Calculated properties

Formula  System  Method  Remark  Result
amorphous indium zinc oxide (2:1 In:Zn) with one O replaced by N  O site, first coordination shell in the undefected structure: 3 In at 2.04, 2.05, 2.11 Å  r²SCAN  a learned potential made the glass; not checked against measurements, and a related check on crystals missed; the RPA puts such levels lower in energy; one site in one model; includes a lasting rearrangement of the glass  E_CBM - E(+/−) 0.24 eV
nitrogen incorporated in place of oxygen in a low-density amorphous InGaZnO4 network (mass density 4.75 g/cm³)  parent site O, CN = 3: Ga (1.82 Å), In (2.15 Å), In (2.16 Å)  HSE  a learned potential made the glass; not checked against measurements, and a related check on crystals missed; a single hole may be bound too weakly; one site in one model  E_CBM - E(+/0) 1.84 eV; E_CBM - E(0/−) 0.79 eV; E(+/0) - E_VBM 0.85 eV; E(0/−) - E_VBM 1.90 eV
F on O's site in amorphous In-Ga oxide (In:Ga = 1:2)  at an O site originally bonded to Ga at 1.88 Å, Ga at 1.91 Å, Ga at 1.95 Å  HISS  a learned potential made the glass; not checked against measurements; one site in one model  E_CBM - E(+/−) -0.48 eV
missing oxygen atom in amorphous In-Ga-Zn oxide with In, Ga and Zn in the atomic ratio 2:1:1  realization no. 8 of the 171-atom cell  r²SCAN  a learned potential made the glass; not checked against measurements; the RPA puts such levels lower in energy  (+2/0) charge transition level below the conduction band minimum, between the most stable site of each charge state -0.53 eV
O_i defect in amorphous In-Ga-Zn oxide, cation ratio In:Ga:Zn = 4:2:3  site optimized at q = 0 to a peroxide unit, with In neighbors 2.11 and 2.29 Å from one O and 2.17 and 2.21 Å from the other  HISS  a learned potential made the glass; not checked against measurements, and a related check on crystals missed; one site in one model  E_CBM - E(0/2−) 0.98 eV; E(0/2−) - E_VBM 2.17 eV
an interstitial O2 molecule in amorphous In-Ga-Zn oxide (In:Ga:Zn = 5:1:6)  at a site beside a void where it rests at charge 0 as a triplet O2 molecule, with O bonded to no metal, and O bonded to In at 2.60 Å  HSE06 (relaxed in HSE06)  a learned potential made the glass; not checked against measurements, and a related check on crystals missed; one site in one model  E_CBM - E(0/−) 0.69 eV
H_i defect in amorphous In-Ga-Zn oxide, cation ratio In:Ga:Zn = 1:4:1  realization no. 3 of the 174-atom cell  HISS  a learned potential made the glass; not checked against measurements  (+1/-1) transition level below the conduction band minimum (most stable site for each charge state, hydride only for charge -1) 0.07 eV; (+1/-1) charge transition level below the conduction band minimum, between the most stable site of each charge state 0.10 eV
F on O's site in amorphous In-Ga oxide (In:Ga = 1:5)  at an O site originally bonded to Ga at 1.87 Å, Ga at 1.91 Å, Ga at 1.92 Å  DD-PBE0  a learned potential made the glass; not checked against measurements; one site in one model; includes a lasting rearrangement of the glass  E_CBM - E(+/−) -0.24 eV
nitrogen substituting for oxygen in amorphous indium gallium zinc oxide (In:Ga:Zn = 10:1:1)  parent site O, CN = 3: Ga (1.87 Å), In (2.19 Å), In (2.31 Å)  HISS  a learned potential made the glass; not checked against measurements, and a related check on crystals missed; one site in one model  E_CBM - E(+/−) 0.74 eV; E(+/−) - E_VBM 2.24 eV
amorphous indium zinc oxide (1:1 In:Zn) with one O replaced by N  parent site O, CN = 3: Zn (1.95 Å), In (2.05 Å), In (2.11 Å)  DD-PBE0  a learned potential made the glass; not checked against measurements, and a related check on crystals missed; one site in one model  E_CBM - E(+/−) 0.53 eV; E(+/−) - E_VBM 2.23 eV
N on O's site in amorphous Ga-Zn oxide (Ga:Zn = 5:1)  at an O site originally bonded to Ga at 1.83 Å, Ga at 1.86 Å, Ga at 1.93 Å  HISS  a learned potential made the glass; not checked against measurements, and a related check on crystals missed; one site in one model; includes a lasting rearrangement of the glass  E_CBM - E(+/−) 1.96 eV; E(+/−) - E_VBM 2.39 eV
chlorine incorporated in place of oxygen in the amorphous Ga2O3 network  O site, d(O–Ga) = 1.86, 1.94, 2.05, 2.08 Å in the pristine structure  HSE  a learned potential made the glass; not checked against measurements; one site in one model; the ion has left its site, so it's more like an interstitial near a neutral vacancy; includes a lasting rearrangement of the glass; a lower form of another sort isn't counted  E_CBM - E(+/−) 0.06 eV